MnRu<sub>2</sub>Se<sub>5</sub> [Pca2<sub>1</sub>, No. 29] | r2SCAN+rVV10 | crystallographic density D<sub>x</sub> 7.51 g/cm3 | E<sub>compound</sub> − E<sub>competing</sub> phases 59 meV per atom | atomization energy per atom 4.38 eV atom⁻¹
AlWO5 [P-1] | r2SCAN+rVV10 | site magnetic moment (max.) 0.56 Bohr magnetons | volume magnetization μ<sub>0M</sub> 0.00 T
IrMn<sub>3</sub>(114) surface [I4/mmm, No. 139] | r2SCAN meta-GGA | vacuum work function 4.6 eV
Y2CoRu2 [Cmce], double counting: fixed, bands: r2scan, kelvin: 600 | r2SCAN+DMFT at 600 K with a fixed double counting, paramagnetic | paramagnetic DMFT band gap 0.0 eV | largest PM-state long-lived site magnetic moment along one axis calculated with DMFT 0.70 Bohr magnetons | maximum DMFT instantaneous local moment √⟨m_z²⟩ 1.55 Bohr magnetons
O<sub>9</sub>Si<sub>3</sub>Sr<sub>2</sub>Yb [C2/c, No. 15] | r2SCAN meta-GGA | atomic volume 14 Å³ per atom
CaAlO2 [P1] | r2SCAN meta-GGA | formation energy -3.0 eV atom⁻¹
O<sub>7</sub>PdTa<sub>2</sub> [Pnna, No. 52] | r2SCAN+rVV10 | atomic volume 11 Å³ per atom
FeO<sub>5</sub>PdSb [P2<sub>1</sub>/c, No. 14] | r2SCAN+U+rVV10 | net magnetization 0.0 μB/atom
IrO<sub>6</sub>Sc<sub>2</sub>(11-20) surface [P321, No. 150] | r2SCAN meta-GGA (remark: may be polar) | surface energy γ 1.4 J/m2
Cr<sub>4</sub>FeNaS<sub>8</sub>(001) surface [Cm, No. 8] | r2SCAN meta-GGA | surface energy γ 0.3 J/m2
GeRu<sub>3</sub>Sc [P4/nmm, No. 129] | r2SCAN meta-GGA | net magnetization 0.0 μB/atom
SrMg2O3 [P21/m] | r2SCAN meta-GGA | atomic volume 13 Å³ per atom
Br<sub>6</sub>CrCsGeTl [I4/m, No. 87] | HSE06 hybrid DFT | theoretical lowest direct bandgap 0.91 eV
AsMg<sub>6</sub> [Pmmn, No. 59] | r2SCAN meta-GGA | theoretical bandgap 0.0 eV
AuSbTe<sub>3</sub> [P2<sub>1</sub>/m, No. 11] | r2SCAN+rVV10 | atomic volume 28 Å³ per atom
Al<sub>2</sub>O<sub>5</sub>Zr [Pmmn, No. 59] | r2SCAN, Reuss's bound at 300 K | r2SCAN-calculated K<sub>Reuss</sub> at room temperature 149.5 GPa
α-PbO2-type calcium chloride | r2SCAN meta-GGA | elastic shear modulus 12 GPa | elastic modulus (E) 32 GPa
GeO<sub>4</sub>Sn [P2/c, No. 13] | r2SCAN+rVV10 | crystallographic density D<sub>x</sub> 6.75 g/cm3 | E<sub>compound</sub> − E<sub>competing</sub> phases 50 meV per atom | atomization energy per atom 5.03 eV atom⁻¹
B<sub>2</sub>Hf<sub>5</sub> [C2/c, No. 15] | r2SCAN meta-GGA | atomic volume 17 Å³ per atom
B<sub>2</sub>MnMoNb(101) surface [P4/mbm, No. 127] | r2SCAN meta-GGA | surface energy γ 3.0 J/m2
HfLaNbO<sub>5</sub> [P2<sub>1</sub>, No. 4] | r2SCAN+rVV10 | net magnetization 0.0 μB/atom
Ge<sub>3</sub>SeTe<sub>2</sub>(10-13) surface [P-3m1, No. 164] | r2SCAN+rVV10 (remark: perhaps lowered by a distortion) | surface energy γ 0.3 J/m2
LaSbSe [C2/m, No. 12] | r2SCAN+rVV10 | elastic shear modulus 41 GPa | elastic modulus (E) 102 GPa
Ba<sub>2</sub>NiP<sub>3</sub>Zn<sub>2</sub> [P6<sub>3</sub>/mmc, No. 194], double counting: fixed, kelvin: 600 | PBEsol+DMFT at 600 K with a fixed double counting | magnetic-ion contribution to the states at the poorer edge of the DMFT gap (0 if there is no gap or a wide band sets it) 0.00 %